Simulation summary

Cu3HfTe4 (P-43m) by r2SCAN, with a core hole → mean EB(Te 3d5/2) with the core hole included 571.85 eV, range of Te 3d5/2 core-level binding energies across sites 0.00 eV